DFT results

Pd in Fm3̄m, stretched along [111], otherwise unconstrained
functional: r2SCAN meta-GGA
remark: a lower, probably false magnetic state was set aside; past the first instability in r2SCAN
distance between the Pd-Pd neighbours that the load stretches most (at 10% tensile strain): 2.931 Å
distance between the Pd-Pd neighbours that the load stretches most (at 12.5% tensile strain): 2.976 Å
distance between the Pd-Pd neighbours that the load stretches most (at 15% tensile strain): 3.022 Å
distance between the Pd-Pd neighbours that the load stretches most (at 17.5% tensile strain): 3.068 Å
distance between the Pd-Pd neighbours that the load stretches most (at 18.8% tensile strain): 3.092 Å
distance between the Pd-Pd neighbours that the load stretches most (at 20% tensile strain): 3.115 Å